Simulation summary

* ScTi2AsO6 [R3, No. 146]: DFT (r2SCAN) volume per atom 11.9 Å^3/atom